Computed values

- AlN(10-10), with one F on each top Al and one H on each top N, surface Al atom (bonded to 3 N, and to Cl of the adsorbate; 1.5 Å below the adsorbate-free surface's top heavy atom) beside reacted SiH2Cl2 (split into ClFH2Si (with F from the slab, with no bond to the surface) and Cl (on Al)), coverage 1.08 per nm²: r2SCAN ΔSCF on r2SCAN+rVV10 geometries (remark: its lab check passed, but had no case like this; its calibration, in a metal, may not carry over; other products may be lower) Al 2p3/2 core-level binding energy (CLBE, from the surface's pre-adsorption vacuum level, aligned to one measured peak) 80.41 eV